When ZnSe (F-43m) is measured, the defect level above the valence band is 1.25 eV (for Fe, donor (0/+), substitutional on cation site) and the defect level above the valence band is 1.1 eV (for Fe, donor (0/+), substitutional on cation site). DD-RSH-CAM gives Fe_{Zn} in zincblende ZnSe (remark: less sure for a partly filled d or f shell; this method missed its lab check) a (0/+1) thermodynamic transition level above the valence band edge of 0.60 eV and a (0/+1) thermodynamic transition level below the conduction band edge of 2.48 eV.

G0W0@r2SCAN + r2SCAN relaxation energies gives Ti on Hf's site in HfZrO4 (space group P21) (an ordered alloy) (remark: less sure for a partly filled d or f shell; the host's gap may be too narrow; not converged with the cell's size; not checked against measurements) a (−1/0) thermodynamic transition level above the valence band edge of 3.94 eV.

r2SCAN with HSE06 band edges predicts that interstitial Al in beta-Si3N4 (space group P63/m) (remark: a lower state may be missing; a charge may not be stable; the host's gap may be too narrow) has a (+1/+2) thermodynamic transition level above the valence band edge of 1.69 eV and a (+1/+2) thermodynamic transition level below the conduction band edge of 4.08 eV.

G0W0@r2SCAN + r2SCAN relaxation energies gives Ag on Ga's site in alpha-Ga2O3 (space group R-3c) (remark: less sure for a partly filled d or f shell; the host's gap may be too narrow; not converged with the cell's size; not checked against measurements) a (+1/+2) thermodynamic transition level above the valence band edge of 1.14 eV and a (−2/−1) thermodynamic transition level above the valence band edge of 3.34 eV.

DD-RSH-CAM gives Si_{Ba} in tetragonal BaTiO3 (remark: the perfect host is probably unstable at 0 K) a (+1/+2) thermodynamic transition level above the valence band edge of 3.61 eV, a (+1/+2) thermodynamic transition level below the conduction band edge of 0.75 eV, a (0/+1) thermodynamic transition level above the valence band edge of 3.89 eV and a (0/+1) thermodynamic transition level below the conduction band edge of 0.46 eV.

DD-r2SCAN gives Sn_{Si} in α-quartz SiO2 (space group P3_221) (total magnetization (μB): 0 for q = 0, 1 for q = -1) (remark: the same atoms are lower as another defect) a (−1/0) thermodynamic transition level above the valence band edge of 8.06 eV and a (−1/0) thermodynamic transition level below the conduction band edge of 2.52 eV.

dielectric-dependent range-separated hybrid r2SCAN predicts that substitutional Ga on the S site in freestanding 2H-WS2 monolayer (remark: such values missed their lab check) has a (0/+1) thermodynamic transition level above the valence band edge of 1.03 eV, a (0/+1) thermodynamic transition level below the conduction band edge of 1.90 eV, a Fermi-level position of the +1/0 charge-state transition, with the vacuum level as zero of -5.40 eV, a (−1/0) thermodynamic transition level above the valence band edge of 2.08 eV, a (−1/0) thermodynamic transition level below the conduction band edge of 0.85 eV and a Fermi-level position of the 0/-1 charge-state transition, with the vacuum level as zero of -4.35 eV.

r2SCAN with HSE06 band edges gives B_{i} in zincblende AlAs (space group F-43m) (remark: a lower state may be missing) a (0/+1) thermodynamic transition level above the valence band edge of 1.31 eV, a (0/+1) thermodynamic transition level below the conduction band edge of 0.78 eV, a (−1/0) thermodynamic transition level above the valence band edge of 1.64 eV and a (−1/0) thermodynamic transition level below the conduction band edge of 0.45 eV.

r2SCAN+rVV10+SOC gives Sn_Hf in free-standing monolayer 1T-HfS2 (remark: such values missed their lab check) a (0/+2) thermodynamic transition level above the valence band edge of -0.78 eV, a (0/+2) thermodynamic transition level below the conduction band edge of 2.34 eV, a Fermi-level position of the +2/0 charge-state transition, with the vacuum level as zero of -7.42 eV, a (−1/0) thermodynamic transition level above the valence band edge of 1.42 eV, a (−1/0) thermodynamic transition level below the conduction band edge of 0.14 eV and a Fermi-level position of the 0/-1 charge-state transition, with the vacuum level as zero of -5.22 eV.

r2SCAN+rVV10+SOC predicts that In on Mo's site in free-standing monolayer 2H-MoTe2 (remark: such values missed their lab check) has a (−2/−1) thermodynamic transition level above the valence band edge of 1.19 eV, a (−2/−1) thermodynamic transition level below the conduction band edge of -0.15 eV and a Fermi-level position of the -1/-2 charge-state transition, with the vacuum level as zero of -3.75 eV.

HSE06 gives Au_{Si} in orthorhombic Si2ON2 (space group Cmc2_1) (remark: spin-orbit coupling matters here, and is left out; less sure for a partly filled d or f shell; the host's gap may be too narrow) a (−3/−2) thermodynamic transition level above the valence band edge of 4.35 eV and a (−3/−2) thermodynamic transition level below the conduction band edge of 2.25 eV.

HSE06 predicts that Sb_{N} in wurtzite GaN (space group P6_3mc) (total magnetization (μB): 1 for q = +3, 2 for q = +2) (remark: the spin is unsure) has a (+2/+3) thermodynamic transition level above the valence band edge of 0.20 eV and a (+2/+3) thermodynamic transition level below the conduction band edge of 3.01 eV.

r2SCAN+rVV10 with HSE06 band edges + a polaron self-interaction correction predicts that Na on In's site in In3AlAs4 (space group P-43m) (an ordered alloy) (remark: spin-orbit coupling matters here, and is left out; may be too deep; a charge may not be stable) has a (−2/−1) thermodynamic transition level above the valence band edge of 0.57 eV and a (−2/−1) thermodynamic transition level below the conduction band edge of 0.46 eV.

DD-r2SCAN predicts that Va_{Ga} in CuAu-type InGaAs2 (ordered alloy, ground-state structure in each charge state) (remark: the spin is unsure; not checked against measurements) has a (−2/−1) thermodynamic transition level above the valence band edge of 0.36 eV, a pressure coefficient of ε(-1/-2) − E_V of -10 meV/GPa and a pressure dependence of the (-1/-2) level depth below E_C, d(E_C − E_T)/dP of 109 meV/GPa.

HSE06 predicts that Re_{Ti} in anatase (TiO2) (remark: spin-orbit coupling matters here, and is left out; less sure for a partly filled d or f shell; the host's gap is unsure) has a (+2/+3) thermodynamic transition level above the valence band edge of 2.36 eV, a (+2/+3) thermodynamic transition level below the conduction band edge of 1.32 eV, a (+1/+2) thermodynamic transition level above the valence band edge of 2.78 eV, a (+1/+2) thermodynamic transition level below the conduction band edge of 0.90 eV, a (0/+1) thermodynamic transition level above the valence band edge of 3.11 eV and a (0/+1) thermodynamic transition level below the conduction band edge of 0.57 eV.

HSE06 gives Pt_{i} in 4H-SiC (total magnetization (μB): 1 for q = +1, 0 for q = 0) a (0/+1) thermodynamic transition level above the valence band edge of 1.05 eV and a (0/+1) thermodynamic transition level below the conduction band edge of 2.09 eV.

DD-RSH-CAM gives interstitial Cl in zinc-blende BP (space group F-43m) (remark: a lower state may be missing; this method missed its lab check) a (0/+1) thermodynamic transition level above the valence band edge of 1.38 eV and a (0/+1) thermodynamic transition level below the conduction band edge of 0.57 eV.

HSE06 gives Mo_{Si} in tetragonal GeSi3 (space group P-4m2) (ordered alloy, Wyckoff 1c, site NN: 4 Si, d_avg = 2.36 Å) (remark: less sure for a partly filled d or f shell; a charge may not be stable; this method missed its lab check) a (−1/0) thermodynamic transition level above the valence band edge of 0.87 eV and a (−1/0) thermodynamic transition level below the conduction band edge of 0.05 eV.

DD-PBE0 on r2SCAN geometries gives a single Sr atom inserted into an organosilicate glass network (SiCOH) with a 2:3 ratio of methyl groups to Si atoms (averaged over cells with only the lowest-energy site of each counted) (remark: not checked against measurements; the glass is a bond-switching model) a (0/+2) thermodynamic transition level above the valence band edge of 6.33 eV.

rev-vdW-DF2 gives a vacancy of S beside a vacancy of S across the layer in free-standing monolayer 1T-SnS2 (remark: such values missed their lab check) a (+1/+2) thermodynamic transition level above the valence band edge of 0.03 eV, a (+1/+2) thermodynamic transition level below the conduction band edge of 1.46 eV, a Fermi-level position of the +2/+1 charge-state transition, with the vacuum level as zero of -6.92 eV, a (0/+1) thermodynamic transition level above the valence band edge of 0.61 eV, a (0/+1) thermodynamic transition level below the conduction band edge of 0.88 eV and a Fermi-level position of the +1/0 charge-state transition, with the vacuum level as zero of -6.34 eV.

DD-r2SCAN predicts that a nearest-neighbor Sb_{Ge}–Va_{Ge} pair in diamond-cubic Ge (total magnetization (μB): 2 for q = -1, 1 for q = -2) (remark: the spin is unsure; depends on the cell's size) has a (−2/−1) thermodynamic transition level above the valence band edge of 0.35 eV and a (−2/−1) thermodynamic transition level below the conduction band edge of 0.36 eV.

HSE06 gives Sc_{Hf} in baddeleyite-type HfO2 (total magnetization (μB): 2 for q = +1, 1 for q = 0) (remark: the same atoms are lower as another defect; the host itself traps this carrier about as well) a (0/+1) thermodynamic transition level above the valence band edge of 0.29 eV and a (0/+1) thermodynamic transition level below the conduction band edge of 5.43 eV.

HSE06 gives Ru_{Ta} in B-Ta2O5 (space group C2/c) (remark: less sure for a partly filled d or f shell; the host's gap is unsure) a (+2/+3) thermodynamic transition level above the valence band edge of 0.46 eV, a (+2/+3) thermodynamic transition level below the conduction band edge of 4.30 eV, a (+1/+2) thermodynamic transition level above the valence band edge of 0.82 eV, a (+1/+2) thermodynamic transition level below the conduction band edge of 3.94 eV, a (0/+1) thermodynamic transition level above the valence band edge of 1.11 eV and a (0/+1) thermodynamic transition level below the conduction band edge of 3.65 eV.

dielectric-dependent range-separated hybrid r2SCAN gives Nb on Mo's site beside O on S's site in free-standing monolayer 2H-MoS2 (remark: such values missed their lab check) a (−1/0) thermodynamic transition level above the valence band edge of 1.07 eV, a (−1/0) thermodynamic transition level below the conduction band edge of 1.68 eV and a Fermi-level position of the 0/-1 charge-state transition, with the vacuum level as zero of -5.59 eV.